Calculated properties

transition-state theory on PBEsol with r²SCAN+rVV10's prefactor gives a single W adatom on Cu(110) under 3% of biaxial tension (remark: not checked against measurements; the adatom is metastable, as it's lower once it enters or rearranges the surface; functionals disagree on its spin; the prefactor is assumed, and may be tenfold off) an exchange rate per path with a surface atom at 25 °C of 1.6e+10 s⁻¹ and an exchange rate per path with a surface atom at 100 °C of 4.2e+10 s⁻¹.
transition-state theory on r²SCAN+rVV10 gives a single W adatom on the Ta_0.75Ir_0.25 top layer of Ta(110) (remark: not checked against measurements; the added element's arrangement is assumed; the prefactor is assumed, and may be tenfold off) an exchange rate per path with a surface atom at 25 °C of 5.4e-10 s⁻¹, an exchange rate per path with a surface atom at 100 °C of 1.4e-05 s⁻¹, an exchange rate per path with a surface atom at 250 °C of 1.4 s⁻¹ and an exchange rate per path with a surface atom at 400 °C of 860 s⁻¹.
transition-state theory on PBEsol with r²SCAN+rVV10's prefactor predicts that a titanium adatom on gold (111) (remark: the same calculation in r2SCAN+rVV10 missed its lab check on barriers; the adatom is metastable, as it's lower once it enters or rearranges the surface; the prefactor is assumed, and may be tenfold off) has an exchange rate per path with a surface atom at 25 °C of 71000 s⁻¹, an exchange rate per path with a surface atom at 100 °C of 2.4e+06 s⁻¹, an exchange rate per path with a surface atom at 250 °C of 1.3e+08 s⁻¹ and an exchange rate per path with a surface atom at 400 °C of 1.2e+09 s⁻¹.